Simulation summary

With WC, we obtain for MgZnSSe (#156) (-1% equibiaxial strain in (0001)) a calculated band gap of 1.7 eV.
Calculations on LaRu2P2 (lanthanum ruthenium phosphide) (#139) with PBEsol yield a density of states within about 0.2 eV of the Fermi level of 0.498 states/eV per atom, a Drude plasma energy (mean over directions) of 4.469 eV, a Drude plasma energy (in the basal plane) of 3.709 eV, a Drude plasma energy (along c) of 5.692 eV, a resistivity times mean free path, ρλ (mean over directions) of 13.44 10⁻¹⁶ Ω m² and a resistivity times mean free path, ρλ (in the basal plane) of 19.76 10⁻¹⁶ Ω m².